DFT results

SiC (space group F-43m), He in an interstitial site at the coherent twin boundary with (111) twin plane, twinned by rotation, not reflection, net charge 0 / r2SCAN (remark: not checked against measurements) / E_seg at the most favorable fault site, negative for attraction to the fault -0.569 eV